DFT results

DFT-PBEsol predicts that monoclinic AsOsP (P2/m, no. 10) (SL with (m, n) = (1, 1)) has an average distance between P and its 4 nearest neighbours of 2.394 Å and an average distance between As and its 4 nearest neighbours of 2.425 Å.
DFT-PBEsol gives monoclinic As$_2$GaIn$_3$P$_2$ (Pm, no. 6) (SL with (m, n) = (2, 2)) an average distance between P and its 4 nearest neighbours of 2.510 Å and an average distance between As and its 4 nearest neighbours of 2.583 Å.
DFT-PBEsol predicts that monoclinic AlGa$_3$N$_2$PSb (Pm, no. 6) (SL with (m, n) = (2, 2)) has an average distance between P and its 4 nearest neighbours of 2.327 Å and an average distance between Sb and its 4 nearest neighbours of 2.890 Å.
DFT-PBE gives In2Al2SbAs2P (Pmm2) (1 + 1 superlattice) an average distance between P and its 4 nearest neighbours of 2.519 Å.